Simulation summary

Task: estimate the DFT-r2SCAN result for Rh in Ir at 800 K.
Answer: Gibbs energy of GB segregation -0.091 eV, strongest segregation energy -0.118 eV and solute misfit volume -0.523 Å3

Task: estimate the DFT-r2SCAN result for silver containing dissolved cadmium at 550 kelvin.
Answer: Gibbs energy of GB segregation -0.090 eV, strongest segregation energy -0.148 eV and solute misfit volume 2.564 Å3

Task: estimate the DFT-r2SCAN result for Sb in Ag at 600 K.
Answer: Gibbs energy of GB segregation -0.197 eV, strongest segregation energy -0.431 eV and solute misfit volume 8.054 Å3

Q: What does DFT-r2SCAN give for cobalt containing dissolved arsenic at 900 kelvin?
A: The Gibbs energy of GB segregation is -0.682 eV, the strongest segregation energy is -0.836 eV and the solute misfit volume is 2.991 Å3.

Task: estimate the DFT-r2SCAN result for Ge in Ag at 700 K.
Answer: Gibbs energy of GB segregation -0.227 eV, strongest segregation energy -0.431 eV and solute misfit volume 0.090 Å3

Q: What does DFT-r2SCAN give for gold containing dissolved scandium at 750 kelvin?
A: The Gibbs energy of GB segregation is -0.184 eV, the strongest segregation energy is -0.176 eV and the solute misfit volume is 1.722 Å3.

Q: What does DFT-r2SCAN give for silver containing dissolved hydrogen at 400 kelvin?
A: The Gibbs energy of GB segregation is -0.004 eV, the strongest segregation energy is -0.237 eV and the solute misfit volume is 3.135 Å3.

Q: What does DFT-r2SCAN give for rhodium containing dissolved vanadium at 800 kelvin?
A: The Gibbs energy of GB segregation is -0.220 eV, the strongest segregation energy is -0.268 eV and the solute misfit volume is -0.962 Å3.

Q: What does DFT-r2SCAN give for aluminum containing dissolved bismuth at 700 kelvin?
A: The Gibbs energy of GB segregation is -1.057 eV, the strongest segregation energy is -1.462 eV and the solute misfit volume is 19.252 Å3.

Q: What does DFT-r2SCAN give for rhodium containing dissolved calcium at 800 kelvin?
A: The Gibbs energy of GB segregation is -1.232 eV, the strongest segregation energy is -1.516 eV and the solute misfit volume is 7.423 Å3.

Q: What does DFT-r2SCAN give for Fe-doped hcp-Co at 500 K?
A: The Gibbs energy of GB segregation is -0.314 eV, the strongest segregation energy is -0.314 eV and the solute misfit volume is 1.346 Å3.

Task: estimate the DFT-r2SCAN result for rhodium containing dissolved nickel at 450 kelvin.
Answer: Gibbs energy of GB segregation -0.205 eV, strongest segregation energy -0.256 eV and solute misfit volume -2.646 Å3